DFT results

Formula; Case; Functional; Remark; O 1s binding energy shift without final-state effects, relative to the O average in the defect-free film [eV]; ΔEB(O 1s, initial state) with respect to the same site in the defect-free cell [eV]
a-InGaZnO (In:Ga:Zn = 3:2:1); "O atom (bonded to 3 In; 3.93 Å from the defect) at an O vacancy with one H 2.0 Å away (charge -1; as H on metal; the missing O was bonded to 3 In and 1 Ga; the metals nearest to the vacant site are Ga at 1.8 Å, In at 1.8 Å, In at 2.2 Å, In at 2.4 Å and Ga at 3.8 Å)"; r2SCAN; "not checked against measurements; a learned potential made the glass; it may ionize in a larger cell; metals trap two of the electrons, and in HSE06 such forms are almost never as stable as charge +1; without the cell's charged background, about 0.2 eV higher per unit of positive charge; with the core hole its sign may differ"; -0.72; -0.08
amorphous In-Ga mixed oxide with a molar In-to-Ga ratio of 1:1; "O atom (bonded to 1 In and 2 Ga; 2.93 Å from the defect) at interstitial H (charge -1; as a hydroxyl; nearest metals Ga at 2.4 Å, Ga at 2.6 Å, Ga at 2.6 Å, In at 2.7 Å and In at 3.4 Å)"; r2SCAN; "not checked against measurements; a learned potential made the glass; metals trap two of the electrons, and in HSE06 such forms are almost never as stable as charge +1; without the cell's charged background, about 0.2 eV higher per unit of positive charge; with the core hole its sign may differ"; 0.26; 0.02
amorphous In-Ga mixed oxide with a molar In-to-Ga ratio of 2:1; "O atom (bonded to 3 In and 1 Ga; to 2 In and 1 Ga without the defect; 3.69 Å from the defect) at interstitial H (charge +1; as a hydroxyl; nearest metals In at 2.6 Å, In at 2.8 Å, In at 2.8 Å, Ga at 3.3 Å and In at 3.6 Å)"; r2SCAN; "not checked against measurements; a learned potential made the glass; without the cell's charged background, about 0.2 eV higher per unit of positive charge; with the core hole its sign may differ"; -0.21; 0.50
a-InGaZnO (In:Ga:Zn = 3:1:1); "O atom (bonded to 3 In and 1 Zn; 3.07 Å from the defect) at an O vacancy holding one H (charge +1; as H on metal; the missing O was bonded to 3 In and 1 Zn; nearest metals In at 2.1 Å, In at 2.2 Å, Zn at 2.2 Å, In at 2.4 Å and Ga at 2.9 Å)"; r2SCAN; "not checked against measurements; a learned potential made the glass; without the cell's charged background, about 0.2 eV higher per unit of positive charge; with the core hole its sign may differ"; -0.39; -0.06
amorphous Ga-Zn mixed oxide with a molar Ga-to-Zn ratio of 1:1; "O atom (bonded to 1 Ga and 2 Zn; 3.03 Å from the defect) at an O vacancy (charge 0; the missing O was bonded to 2 Ga and 1 Zn; nearest metals Ga at 1.5 Å, Ga at 1.6 Å, Zn at 2.3 Å, Zn at 3.3 Å and Ga at 3.6 Å)"; r2SCAN; "not checked against measurements; a learned potential made the glass; with the core hole its sign may differ"; -0.23; -0.15
amorphous In-Zn mixed oxide with a molar In-to-Zn ratio of 1:2; "O atom (bonded to 1 In and 3 Zn; 3.80 Å from the defect) at interstitial H (charge -1; as a hydroxyl; nearest metals Zn at 2.4 Å, In at 2.5 Å, Zn at 2.6 Å, In at 2.7 Å and Zn at 2.7 Å)"; r2SCAN; "not checked against measurements; a learned potential made the glass; it may ionize in a larger cell; metals trap two of the electrons, and in HSE06 such forms are almost never as stable as charge +1; without the cell's charged background, about 0.2 eV higher per unit of positive charge; with the core hole its sign may differ"; 0.31; 0.13
amorphous In-Ga-Zn oxide (In:Ga:Zn = 2:1:2); "O atom (bonded to 1 In, 1 Ga and 2 Zn; 3.54 Å from the defect) at interstitial H (charge -1; as a hydroxyl; nearest metals In at 2.7 Å, Zn at 2.7 Å, Zn at 2.7 Å, Ga at 2.9 Å and Zn at 3.0 Å)"; r2SCAN; "not checked against measurements; a learned potential made the glass; metals trap two of the electrons, and in HSE06 such forms are almost never as stable as charge +1; includes a lasting rearrangement of the glass; without the cell's charged background, about 0.2 eV higher per unit of positive charge; with the core hole its sign may differ"; 0.25; -0.24
amorphous Ga-Zn oxide (Ga:Zn = 2:1); "O atom (bonded to 1 Ga and 2 Zn; to 1 Ga and 3 Zn without the defect; 2.82 Å from the defect) at an O vacancy (charge 0; the missing O was bonded to 2 Ga and 1 Zn; nearest metals Zn at 1.5 Å, Ga at 1.6 Å, Ga at 1.8 Å, Ga at 3.1 Å and Ga at 3.3 Å)"; r2SCAN; "not checked against measurements; a learned potential made the glass; with the core hole its sign may differ"; -0.32; -0.20
a-InGaZnO (In:Ga:Zn = 1:2:1); "O atom (bonded to 1 In, 1 Ga and 1 Zn; 3.10 Å from the defect) at interstitial H (charge -1; as a hydroxyl; nearest metals Zn at 2.5 Å, Ga at 2.5 Å, Ga at 2.6 Å, Zn at 2.9 Å and Ga at 3.1 Å)"; r2SCAN; "not checked against measurements; a learned potential made the glass; it may ionize in a larger cell; metals trap two of the electrons, and in HSE06 such forms are almost never as stable as charge +1; includes a lasting rearrangement of the glass; without the cell's charged background, about 0.2 eV higher per unit of positive charge; with the core hole its sign may differ"; -0.52; -0.33
a-InGaZnO (In:Ga:Zn = 5:1:6); "O atom (bonded to 1 Ga and 3 Zn; 2.90 Å from the defect) at an O vacancy holding one H (charge +1; as H on metal; the missing O was bonded to 2 In and 1 Ga; nearest metals Ga at 1.8 Å, In at 2.5 Å, In at 2.5 Å, Zn at 3.2 Å and In at 3.6 Å)"; r2SCAN; "not checked against measurements; a learned potential made the glass; without the cell's charged background, about 0.2 eV higher per unit of positive charge; with the core hole its sign may differ"; 0.64; 0.00
amorphous Ga-Zn mixed oxide with a molar Ga-to-Zn ratio of 5:1; "O atom (bonded to 2 Ga and 2 Zn; 3.89 Å from the defect) at an O vacancy with one H 2.0 Å away (charge -1; as H on metal; the missing O was bonded to 3 Ga; the metals nearest to the vacant site are Ga at 1.2 Å, Ga at 1.5 Å, Ga at 2.9 Å, Ga at 3.3 Å and Ga at 3.5 Å)"; r2SCAN; "not checked against measurements; a learned potential made the glass; metals trap two of the electrons; includes a lasting rearrangement of the glass; without the cell's charged background, about 0.2 eV higher per unit of positive charge; with the core hole its sign may differ"; -0.58; -0.13
a-InGaZnO (In:Ga:Zn = 5:1:3); "O atom (bonded to 2 In and 1 Zn; 3.89 Å from the defect) at an O vacancy (charge +2; the missing O was bonded to 1 In, 1 Ga and 1 Zn; nearest metals Ga at 1.8 Å, Zn at 2.1 Å, In at 2.4 Å, Zn at 3.3 Å and In at 3.4 Å)"; r2SCAN; "not checked against measurements; a learned potential made the glass; without the cell's charged background, about 0.2 eV higher per unit of positive charge; with the core hole its sign may differ"; -0.27; -0.19
amorphous In-Ga-Zn oxide (In:Ga:Zn = 1:3:6); "O atom (bonded to 2 Ga and 1 Zn; 3.94 Å from the defect) at an O vacancy (charge 0; the missing O was bonded to 1 In, 1 Ga and 2 Zn; nearest metals Zn at 1.6 Å, Zn at 1.7 Å, In at 2.2 Å, Ga at 2.4 Å and Zn at 2.8 Å)"; r2SCAN; "not checked against measurements; a learned potential made the glass; with the core hole its sign may differ"; 0.28; 0.27
amorphous In-Zn mixed oxide with a molar In-to-Zn ratio of 2:1; "O atom (bonded to 3 In; 2.74 Å from the defect) at an O vacancy with one H 2.5 Å away (charge -1; as H on metal; the missing O was bonded to 4 In; the metals nearest to the vacant site are In at 1.6 Å, In at 1.9 Å, In at 2.4 Å, In at 2.6 Å and Zn at 3.6 Å)"; r2SCAN; "not checked against measurements; a learned potential made the glass; it may ionize in a larger cell; metals trap two of the electrons, and in HSE06 such forms are almost never as stable as charge +1; without the cell's charged background, about 0.2 eV higher per unit of positive charge; with the core hole its sign may differ"; -0.69; 0.14
a-InGaZnO (In:Ga:Zn = 1:4:1); "O atom (bonded to 2 In and 2 Ga; to 1 In and 2 Ga without the defect; 3.36 Å from the defect) at an O vacancy holding one H (charge -1; as H on metal; the missing O was bonded to 1 In and 2 Ga; nearest metals In at 1.8 Å, Ga at 1.8 Å, Ga at 2.4 Å, Ga at 3.2 Å and Ga at 3.3 Å)"; r2SCAN; "not checked against measurements; a learned potential made the glass; metals trap two of the electrons, and in HSE06 such forms are almost never as stable as charge +1; without the cell's charged background, about 0.2 eV higher per unit of positive charge; with the core hole its sign may differ"; -0.23; 0.08
amorphous InGaZnO4; "O atom (bonded to 3 Ga; 3.98 Å from the defect) at an O vacancy with one H 2.7 Å away (charge -1; as H on metal; the missing O was bonded to 1 In and 2 Zn; the metals nearest to the vacant site are Zn at 1.2 Å, Zn at 1.8 Å, In at 2.3 Å, Ga at 2.9 Å and Ga at 2.9 Å)"; r2SCAN; "not checked against measurements; a learned potential made the glass; metals trap two of the electrons, and in HSE06 such forms are almost never as stable as charge +1; without the cell's charged background, about 0.2 eV higher per unit of positive charge; with the core hole its sign may differ"; 0.88; -0.02